DFT results

Ar diffusion along the Σ11 (113)[11̄0] symmetric tilt grain boundary in fcc Rh
functional: RPBE
remark: the same calculation in r2SCAN missed its lab check
migration barrier of the pair of substitutional Ar and a vacancy on Rh sites (along [1-10]): 2.35 eV
migration barrier of the pair of substitutional Ar and a vacancy on Rh sites (along [33-2]): 2.76 eV